With r2SCAN, we obtain for the neutral Au vacancy (next to 6 Au and 8 Zn) in tetragonal NiAu4Zn3 (space group P4/mmm, No. 123) (32-atom cell) an average DOS within approximately ±0.4 eV of the Fermi level of 0.435 states/eV per atom.
Calculations on ZrMoSe3Te (space group P3m1) with r²SCAN+rVV10 yield an average DOS within approximately ±0.4 eV of the Fermi level of 0.372 states/eV per atom.
Calculations on Mo at the Hf position in AlB2-type hafnium diboride (1 in 8) with r2SCAN yield an average DOS within approximately ±0.4 eV of the Fermi level of 0.156 states/eV per atom.
Calculations on a neutral O vacancy in La2ZnO2 (space group I4/mmm) (25-atom cell) with HSE06 yield an average DOS within approximately ±0.4 eV of the Fermi level of 0.457 states/eV per atom.
Calculations on Ga at the Ge position in rhombohedral GeSi6C (space group R3m, No. 160) (1 in 4) with GFN1-xTB (tight binding) yield an average DOS within approximately ±0.4 eV of the Fermi level of 0.177 states/eV per atom.
Calculations on Pt at the Pd position (site 1 of 3) in orthorhombic Pd4NiCuSn2 (space group Pmmm, No. 47) (12.5% Pt) with PBEsol yield an average DOS within approximately ±0.4 eV of the Fermi level of 0.381 states/eV per atom.
Calculations on Ge substituting for Si (next to 9 Si, 4 Ti and 1 W) in Ti3WSi8 (space group C222) (1 in 16) with HSE06 yield an average DOS within approximately ±0.4 eV of the Fermi level of 0.268 states/eV per atom.
Calculations on Ti2TaMoS8 (space group Imm2) with LDA (remark: doubtful: the average over energy may be far from the value at the Fermi level itself, and can even change the other way) yield an average DOS within approximately ±0.4 eV of the Fermi level of 0.481 states/eV per atom.
Calculations on Zr substituting for V in V3Ni (space group Pm-3n) (1 in 24) with PBEsol yield an average DOS within approximately ±0.4 eV of the Fermi level of 1.275 states/eV per atom.
Calculations on the neutral Pt vacancy (site 2 of 4) in monoclinic Sr3Pt8Zn (space group Cm, No. 8) (36-atom cell) with PBEsol yield an average DOS within approximately ±0.4 eV of the Fermi level of 0.493 states/eV per atom.
Calculations on the neutral Ir vacancy (7-fold site) in monoclinic La3Ir7Cu2 (space group C2/m, No. 12) (36-atom cell) with HSE06 yield an average DOS within approximately ±0.4 eV of the Fermi level of 0.466 states/eV per atom.
Calculations on a neutral Y-on-Sc antisite defect in hexagonal YScB4 (space group P6/mmm, No. 191) (24-atom cell) with PBEsol yield an average DOS within approximately ±0.4 eV of the Fermi level of 0.323 states/eV per atom.
Calculations on P at the N position (site 4 of 4) in trigonal VW4CN4 (space group P3m1, No. 156) (1 in 16) with PBEsol yield an average DOS within approximately ±0.4 eV of the Fermi level of 0.369 states/eV per atom.
With r2SCAN, we obtain for Pb at the Pt position in cubic PtCu3 (space group Pm-3m, No. 221) (1 in 8) an average DOS within approximately ±0.4 eV of the Fermi level of 0.291 states/eV per atom.
With WC, we obtain for trigonal Sc3SnCN (space group P-3m1, No. 164) an average DOS within approximately ±0.4 eV of the Fermi level of 0.351 states/eV per atom.
Calculations on monoclinic pentamolybdenum trisilicide (space group C2/c, No. 15) with PBEsol yield an average DOS within approximately ±0.4 eV of the Fermi level of 0.670 states/eV per atom.
Calculations on the neutral Te vacancy in trigonal Pt3TeS3Se2 (space group P3m1, No. 156) (36-atom cell) with HSEsol yield an average DOS within approximately ±0.4 eV of the Fermi level of 0.146 states/eV per atom.
Calculations on rhombohedral SmTlS2 (space group R-3m, No. 166) with PBEsol yield an average DOS within approximately ±0.4 eV of the Fermi level of 1.873 states/eV per atom, a spin polarization P close to the Fermi level of 94.53 % and a maximum atom-resolved spin moment of 5.251 Bohr magnetons.
With r2SCAN, we obtain for Zr substituting for Ta (site 2 of 3) in Ta3Nb3W2C4 (space group P3m1) (1 in 12) an average DOS within approximately ±0.4 eV of the Fermi level of 0.362 states/eV per atom.
With r2SCAN, we obtain for Pt at the Rh position (next to 10 Co and 2 Rh) in monoclinic Rh3Co7 (space group Cm, No. 8) (1 in 9) an average DOS within approximately ±0.4 eV of the Fermi level of 0.816 states/eV per atom, a spin polarization P close to the Fermi level of -58.02 %, a total magnetic moment per cell of 45.68 Bohr magnetons and a maximum atom-resolved spin moment of 2.053 Bohr magnetons.
Calculations on tetragonal Ba5Au2Ga (space group I4/mcm, No. 140) with r²SCAN+D4+SOC yield an average DOS within approximately ±0.4 eV of the Fermi level of 0.972 states/eV per atom.
Calculations on Ni at the Pd position (site 3 of 3) in rhombohedral Pt3Pd5 (space group R-3m, No. 166) (1 in 20) with HISS (remark: doubtful: the cells may be in different spin or electronic states, so their differences needn't come from the stated change) yield an average DOS within approximately ±0.4 eV of the Fermi level of 0.408 states/eV per atom.
Calculations on Ag substituting for Au in Au2In3 (space group P-3m1) (8.33% Ag) with PBEsol (remark: doubtful) yield an average DOS within approximately ±0.4 eV of the Fermi level of 0.377 states/eV per atom.
Calculations on As at the Si position (site 2 of 2) in triclinic ordered Pt2Ge0.2Si0.8 (space group P-1, No. 2) (1 in 8) with r2SCAN yield an average DOS within approximately ±0.4 eV of the Fermi level of 0.240 states/eV per atom.
Calculations on orthorhombic Mn4CoPt3 (space group Pmmm, No. 47) with r2SCAN yield an average DOS within approximately ±0.4 eV of the Fermi level of 0.357 states/eV per atom, a spin polarization P close to the Fermi level of 24.13 % and a maximum atom-resolved spin moment of 3.971 Bohr magnetons.
With SOGGA, we obtain for the neutral Ba vacancy in tetragonal BaZnGa2Al (space group I-4m2, No. 119) (25-atom cell) an average DOS within approximately ±0.4 eV of the Fermi level of 0.390 states/eV per atom.
Calculations on rhombohedral Ti2Co3Ir (space group R-3m, No. 166) with LDA yield an average DOS within approximately ±0.4 eV of the Fermi level of 1.444 states/eV per atom.
Calculations on Bi substituting for Mn in τ-MnAl (space group P4/mmm) (1 in 16) with HSE06 yield an average DOS within approximately ±0.4 eV of the Fermi level of 0.391 states/eV per atom, a spin polarization P close to the Fermi level of -24.19 %, a total magnetic moment per cell of 56.31 Bohr magnetons and a maximum atom-resolved spin moment of 4.167 Bohr magnetons.
Calculations on a (110)-oriented surface of monoclinic gold (space group C2/m, No. 12) (9.9 Å film) with vdW-DF-cx yield an average DOS within approximately ±0.4 eV of the Fermi level of 0.294 states/eV per atom.
Calculations on orthorhombic TaTi15N8 (space group Imm2, No. 44) with r²SCAN+SOC yield an average DOS within approximately ±0.4 eV of the Fermi level of 0.459 states/eV per atom.
Calculations on trigonal Ru2CoNi3Al6 (space group P3m1, No. 156) with PBEsol yield an average DOS within approximately ±0.4 eV of the Fermi level of 0.503 states/eV per atom.
Calculations on Hf substituting for Ca in CaIn3 (space group P63/mmc) (1 in 6) with r2SCAN yield an average DOS within approximately ±0.4 eV of the Fermi level of 0.446 states/eV per atom.